1. NiO2F (C2221), (110) surface, 11.9 Å film: HSE06 hybrid DFT (remark: doubtful: it includes the strain energy of another functional's geometry) E$_{surf}$ -2.17 J/m²
2. MgScTiS$_4$ (Imma), neutral point defect $\mathrm{Sc_{Mg}}$, 28-atom supercell: r2SCAN meta-GGA DOS near E$_F$ (about ±0.4 eV) 0.266 states/eV per atom, spin polarisation of the electronic states near the Fermi level 85.35 %, M$_{tot}$ per cell 4.996 μ_B, largest local spin magnetic moment μ$_{spin}$ 1.015 μ_B
3. phi-Mn$_3$Al$_{10}$, point defect $\mathrm{As_{Al}}$ (12-fold site), 1 in every 20 substituted: vdW-DF2 DOS near E$_F$ (about ±0.4 eV) 0.592 states/eV per atom, M$_{tot}$ per cell 0.002 μ_B, largest local spin magnetic moment μ$_{spin}$ 0.000 μ_B
4. Pt$_2$Al$_3$ (P-3m1), point defect $\mathrm{W_{Pt}}$, 1 in every 18 substituted: PET-MAD-S 1.6 (machine-learned potential) energy of substitution 4.30 eV
5. Cu$_8$Sn (I4/mmm): r2SCAN meta-GGA average volume per atom 12.6 Å3/atom
6. TaMn$_2$Si (Fm-3m), neutral point defect $\mathrm{V_{Si}}$, 32-atom supercell: HISS DOS near E$_F$ (about ±0.4 eV) 0.271 states/eV per atom, spin polarisation of the electronic states near the Fermi level -23.75 %, M$_{tot}$ per cell 18.39 μ_B, largest local spin magnetic moment μ$_{spin}$ 3.275 μ_B
7. PtAu$_4$Ag (Cmc2$_1$), (0 1 0) face, d$_{slab}$ = 22.1 Å: optPBE-vdW (remark: doubtful: it includes the strain energy of another functional's geometry) E$_{surf}$ 1.08 J/m²
8. LiBaBO$_3$ (P2$_1$/c), point defect $\mathrm{Na_{Li}}$, 1 in every 4 substituted: HSE06 hybrid DFT calculated width of the largest electronic gap close to E$_F$ 6.028 eV, calculated E$_{LUMO}$ − E$_{HOMO}$ 6.028 eV